Calculated properties

[rev-vdW-DF2] B in place of one Ti atom in the top plane of the Si/Ti-terminated C54-TiSi2(131) surface, axes a < b < c, B relaxes off the site (remark: metastable, as the impurity lies lower away from the site): vertical position of B above the clean surface's outermost atoms = -0.93 Å, B offset from the lattice site = 1.09 Å, distance from the boron atom to its nearest silicon neighbor = 2.03 Å, distance from the boron atom to its nearest titanium neighbor = 2.36 Å, Bader charge of the boron atom = -1.06 e, largest atomic displacement in the host lattice = 0.30 Å